First-principles data

When rhombohedral MgVI4 (R-3m) (+2.4% uniaxial strain along [11-20]) is calculated with HSE06+D3(BJ), the magnetic moment per atom is 0.50 Bohr magnetons per atom.